Task: estimate the r2SCAN meta-GGA result for cubic FeRu<sub>2</sub>Si (Fm-3m).
Answer: shear modulus 137 GPa and Young's modulus 352 GPa

Task: estimate the r2SCAN meta-GGA result for cubic Co<sub>7</sub>Ti<sub>4</sub>Si<sub>6</sub> (Im-3m).
Answer: shear modulus 131 GPa and Young's modulus 325 GPa

Q: What does r2SCAN meta-GGA give for orthorhombic TaYN<sub>2</sub> (Pnma)?
A: The shear modulus is 154 GPa and the Young's modulus is 378 GPa.

Task: estimate the r2SCAN+rVV10 result for tetragonal MgAg<sub>2</sub>SiSe<sub>4</sub> (I-4).
Answer: shear modulus 12 GPa and Young's modulus 35 GPa

Q: What does r2SCAN meta-GGA give for Li7SbO6 (R3)?
A: The shear modulus is 62 GPa and the Young's modulus is 154 GPa.

Q: What does r2SCAN meta-GGA give for cubic ScCoTe (F-43m)?
A: The shear modulus is 74 GPa and the Young's modulus is 184 GPa.

Task: estimate the r2SCAN meta-GGA result for delafossite YCuO2 (R-3m).
Answer: shear modulus 37 GPa and Young's modulus 101 GPa

Task: estimate the r2SCAN meta-GGA result for hexagonal Ti<sub>3</sub>C<sub>2</sub>P (P6<sub>3</sub>/mmc).
Answer: shear modulus 147 GPa and Young's modulus 359 GPa

Q: What does r2SCAN meta-GGA give for Nb2O2(Se2O5)(SeO3)2 (Pc)?
A: The shear modulus is 24 GPa and the Young's modulus is 58 GPa.

Task: estimate the r2SCAN+rVV10 result for monoclinic CdAg<sub>2</sub>GeSeS<sub>3</sub> (Cm).
Answer: shear modulus 15 GPa and Young's modulus 40 GPa

Q: What does r2SCAN+rVV10 give for trigonal HgMgSeS (P3m1)?
A: The shear modulus is 15 GPa and the Young's modulus is 42 GPa.

Q: What does r2SCAN+rVV10 give for monoclinic ScEr<sub>3</sub>S<sub>6</sub> (P2<sub>1</sub>/m)?
A: The shear modulus is 43 GPa and the Young's modulus is 111 GPa.

Q: What does r2SCAN meta-GGA give for monoclinic Sn<sub>2</sub>Li<sub>2</sub>S<sub>3</sub> (C2/m)?
A: The shear modulus is 20 GPa and the Young's modulus is 48 GPa.

Task: estimate the r2SCAN+rVV10 result for antifluorite K<sub>2</sub>Te.
Answer: shear modulus 7 GPa and Young's modulus 18 GPa

Q: What does r2SCAN meta-GGA give for monoclinic TiZrC (C2/m)?
A: The shear modulus is 68 GPa and the Young's modulus is 173 GPa.

Task: estimate the r2SCAN meta-GGA result for Sr7GeN6 (Pbcn).
Answer: shear modulus 42 GPa and Young's modulus 105 GPa

Task: estimate the r2SCAN meta-GGA result for Ti2Be2Ga (Cmmm).
Answer: shear modulus 94 GPa and Young's modulus 228 GPa

Task: estimate the r2SCAN+rVV10 result for B2CS (I-42d).
Answer: shear modulus 226 GPa and Young's modulus 506 GPa

Q: What does r2SCAN+rVV10 give for CdSbS2Br (C2/m)?
A: The shear modulus is 22 GPa and the Young's modulus is 55 GPa.

Q: What does r2SCAN+U give for tetragonal Mn<sub>3</sub>Ni<sub>34</sub>O<sub>40</sub> (I4/mmm)?
A: The shear modulus is 100 GPa and the Young's modulus is 256 GPa.

Task: estimate the r2SCAN meta-GGA result for rhombohedral HgBiO<sub>3</sub> (R3).
Answer: shear modulus 16 GPa and Young's modulus 46 GPa

Task: estimate the r2SCAN+rVV10 result for Gd3AlO (Pm-3m).
Answer: shear modulus 53 GPa and Young's modulus 131 GPa

Q: What does r2SCAN+U give for tetragonal MnCdCa<sub>6</sub>O<sub>8</sub> (P4/mmm)?
A: The shear modulus is 79 GPa and the Young's modulus is 195 GPa.

Q: What does r2SCAN meta-GGA give for ErFe5Al7 (Imm2)?
A: The shear modulus is 87 GPa and the Young's modulus is 212 GPa.

Task: estimate the r2SCAN+D4 result for orthorhombic Ta<sub>2</sub>LaSbO<sub>9</sub> (Cmcm).
Answer: shear modulus 56 GPa and Young's modulus 150 GPa

Task: estimate the r2SCAN meta-GGA result for tetragonal BeZnGe<sub>2</sub>N<sub>4</sub> (I-4).
Answer: shear modulus 124 GPa and Young's modulus 308 GPa

Task: estimate the r2SCAN meta-GGA result for orthorhombic Zn<sub>2</sub>Ca<sub>2</sub>Si<sub>3</sub> (Cmcm).
Answer: shear modulus 44 GPa and Young's modulus 110 GPa

Q: What does r2SCAN meta-GGA give for rhombohedral ordered Ga<sub>0.5</sub>Al<sub>0.5</sub>O (R-3m)?
A: The shear modulus is 133 GPa and the Young's modulus is 320 GPa.

Q: What does r2SCAN meta-GGA give for tetragonal Ga<sub>3</sub>Cu<sub>7</sub>Li<sub>2</sub> (I4/mmm)?
A: The shear modulus is 42 GPa and the Young's modulus is 111 GPa.

Task: estimate the r2SCAN+rVV10 result for trigonal Bi<sub>3</sub>TeS<sub>2</sub> (P-3m1).
Answer: shear modulus 18 GPa and Young's modulus 46 GPa

Q: What does r2SCAN meta-GGA give for rhombohedral TaCaN<sub>2</sub> (R-3m)?
A: The shear modulus is 157.7 GPa and the Young's modulus is 380 GPa.

Task: estimate the r2SCAN meta-GGA result for hexagonal CoHf<sub>6</sub>Sb<sub>2</sub> (P-62m).
Answer: shear modulus 79 GPa and Young's modulus 197 GPa